Task: estimate the spin-polarised G₀W₀@HSE06 result for Ti8O13 in R-3.
Answer: HSE06+G0W0 offset of the lowest empty d level above the conduction band minimum 0.00 eV

Task: estimate the spin-polarised G₀W₀@HSE06 result for AlTi2O5 in Cmcm.
Answer: HSE06+G0W0 offset of the lowest empty d level above the conduction band minimum 0.00 eV

Task: estimate the spin-polarised G₀W₀@HSE06 result for ScV2O6 in Cm (start: HSE06).
Answer: HSE06+G0W0 offset of the lowest empty d level above the conduction band minimum 0.00 eV

Q: What does spin-polarised G₀W₀@HSE06 give for SrV2O5 in Pmmn?
A: The HSE06+G0W0 offset of the lowest empty d level above the conduction band minimum is 0.00 eV.

Q: What does spin-polarised G₀W₀@HSE06 give for orthorhombic La2CoO4 in Cmce?
A: The HSE06+G0W0 offset of the lowest empty d level above the conduction band minimum is 0.37 eV.

Q: What does spin-polarised G₀W₀@HSE06 give for Sr2CuF6 in Cmce?
A: The HSE06+G0W0 offset of the lowest empty d level above the conduction band minimum is 0.00 eV.

Task: estimate the spin-polarised G₀W₀@HSE06 result for MgV2O5 in Cmcm.
Answer: HSE06+G0W0 offset of the lowest empty d level above the conduction band minimum 0.00 eV

Task: estimate the spin-polarised G₀W₀@HSE06 result for Ti2VO4 in C2/m (start: HSE06).
Answer: HSE06+G0W0 offset of the lowest empty d level above the conduction band minimum 0.00 eV

Task: estimate the spin-polarised G₀W₀@HSE06 result for CrVO4-type vanadium(III) orthophosphate.
Answer: HSE06+G0W0 offset of the lowest empty d level above the conduction band minimum 0.00 eV

Task: estimate the spin-polarised G₀W₀@HSE06 result for CaV3O5 in P21/m.
Answer: HSE06+G0W0 offset of the lowest empty d level above the conduction band minimum 0.00 eV

Task: estimate the spin-polarised G₀W₀@HSE06 result for spinel MnFe2O4 in Fd-3m.
Answer: HSE06+G0W0 offset of the lowest empty d level above the conduction band minimum 0.00 eV

Task: estimate the spin-polarised G₀W₀@HSE06 result for Ca2V3O8 in C2/m.
Answer: HSE06+G0W0 offset of the lowest empty d level above the conduction band minimum 0.00 eV